DFT results

Task: estimate the r2SCAN+D4 result for ordered Cs1.5Rb0.5CuP [Pm, monoclinic] (-1.2% biaxial strain in the (100) plane) (remark: doubtful).
Answer: relative permittivity ε_r (electronic contribution, averaged over directions) 6.117 and zero-frequency electronic refractive index (directional average) 2.473

Q: What does PBEsol give for ordered Cd0.5Zn0.5S0.25Se0.75 [R3m, rhombohedral] (remark: doubtful)?
A: The relative permittivity ε_r (electronic contribution, averaged over directions) is 7.640 and the zero-frequency electronic refractive index (directional average) is 2.764.

Task: estimate the r2SCAN+D3(BJ) result for KNbSe3 [R-3, rhombohedral] (remark: doubtful).
Answer: relative permittivity ε_r (electronic contribution, averaged over directions) 8.763 and zero-frequency electronic refractive index (directional average) 2.960

Task: estimate the PBEsol result for Sc2GeSe4 [C2/m, monoclinic] (remark: doubtful).
Answer: relative permittivity ε_r (electronic contribution, averaged over directions) 13.39, orientation-averaged phonon thermal conductivity at 300 K 1.659 W/m·K, orientation-averaged phonon thermal conductivity at 300 K for isotopically pure material 1.668 W/m·K and zero-frequency electronic refractive index (directional average) 3.659

Task: estimate the r²SCAN result for NaCuC2 [P4/mmm] (+1% biaxial strain in the (110) plane) (remark: doubtful).
Answer: relative permittivity ε_r (electronic contribution, averaged over directions) 4.440 and zero-frequency electronic refractive index (directional average) 2.107

Q: What does PBEsol give for PbLaNaSeTe2 [Cmcm, orthorhombic] (remark: doubtful)?
A: The relative permittivity ε_r (electronic contribution, averaged over directions) is 12.29 and the zero-frequency electronic refractive index (directional average) is 3.506.

Q: What does PBEsol give for SrCaTiPtO6 [I-4, tetragonal] (remark: doubtful)?
A: The relative permittivity ε_r (electronic contribution, averaged over directions) is 7.239 and the zero-frequency electronic refractive index (directional average) is 2.691.

Task: estimate the r2SCAN+D4 result for Zn2PN3 [Cmc21].
Answer: relative permittivity ε_r (electronic contribution, averaged over directions) 5.001 and zero-frequency electronic refractive index (directional average) 2.236

Q: What does r2SCAN+D4 give for Na2TlInF6 [R3, rhombohedral]?
A: The relative permittivity ε_r (electronic contribution, averaged over directions) is 2.358, the zero-frequency electronic refractive index (directional average) is 1.536 and the n_e − n_o is -0.009.

Task: estimate the LDA result for SrNbNO2 [P4mm, tetragonal].
Answer: relative permittivity ε_r (electronic contribution, averaged over directions) 5.532, zero-frequency electronic refractive index (directional average) 2.352 and n_e − n_o 0.044

Q: What does r²SCAN give for KIBr2 [P6_3/mmc, hexagonal]?
A: The relative permittivity ε_r (electronic contribution, averaged over directions) is 2.861, the zero-frequency electronic refractive index (directional average) is 1.692 and the n_e − n_o is 0.636.

Q: What does r2SCAN+D3(BJ)-ATM give for Ba2LuO3F [P4/nmm, tetragonal]?
A: The relative permittivity ε_r (electronic contribution, averaged over directions) is 3.522, the zero-frequency electronic refractive index (directional average) is 1.877 and the n_e − n_o is -0.028.

Task: estimate the r²SCAN result for MgSnS3 [Pnma, orthorhombic] (remark: doubtful).
Answer: relative permittivity ε_r (electronic contribution, averaged over directions) 8.541 and zero-frequency electronic refractive index (directional average) 2.922

Task: estimate the PBEsol result for MgHg2Be2ZnS6 [Cm].
Answer: relative permittivity ε_r (electronic contribution, averaged over directions) 6.477 and zero-frequency electronic refractive index (directional average) 2.545

Task: estimate the r2SCAN+D3(BJ) result for CsK2Na2H5 [C2/m].
Answer: relative permittivity ε_r (electronic contribution, averaged over directions) 2.739 and zero-frequency electronic refractive index (directional average) 1.655

Q: What does PBEsol give for Ba2Lu2O5 [Ima2, orthorhombic]?
A: The relative permittivity ε_r (electronic contribution, averaged over directions) is 4.153 and the zero-frequency electronic refractive index (directional average) is 2.038.

Q: What does r2SCAN+D3(BJ)-ATM give for RbScC2S4O2 [P-1, triclinic]?
A: The relative permittivity ε_r (electronic contribution, averaged over directions) is 4.404 and the zero-frequency electronic refractive index (directional average) is 2.099.

Q: What does AK13 give for tricalcium tungstate [C2/m, monoclinic] (+1.5% uniaxial strain along [100])?
A: The relative permittivity ε_r (electronic contribution, averaged over directions) is 3.798 and the zero-frequency electronic refractive index (directional average) is 1.949.

Task: estimate the r²SCAN result for RbPbTlBr6 [P312].
Answer: relative permittivity ε_r (electronic contribution, averaged over directions) 3.418 and zero-frequency electronic refractive index (directional average) 1.849

Task: estimate the PBEsol result for SrGaH5 [P2_1, monoclinic].
Answer: relative permittivity ε_r (electronic contribution, averaged over directions) 4.584 and zero-frequency electronic refractive index (directional average) 2.141

Q: What does r²SCAN give for AgInGeO4 [I-4, tetragonal] (remark: doubtful)?
A: The relative permittivity ε_r (electronic contribution, averaged over directions) is 3.628 and the zero-frequency electronic refractive index (directional average) is 1.905.

Task: estimate the r2SCAN+D4 result for ordered K0.5Rb0.5BrF [I4mm, tetragonal].
Answer: relative permittivity ε_r (electronic contribution, averaged over directions) 2.695, zero-frequency electronic refractive index (directional average) 1.641 and n_e − n_o 0.407

Task: estimate the PBEsol result for Mg2LiInSe4 [Cm] (remark: doubtful).
Answer: relative permittivity ε_r (electronic contribution, averaged over directions) 5.521 and zero-frequency electronic refractive index (directional average) 2.350

Q: What does PBEsol give for Be2Cd3STe4 [Imm2] (at 2 GPa) (remark: doubtful)?
A: The relative permittivity ε_r (electronic contribution, averaged over directions) is 8.299 and the zero-frequency electronic refractive index (directional average) is 2.881.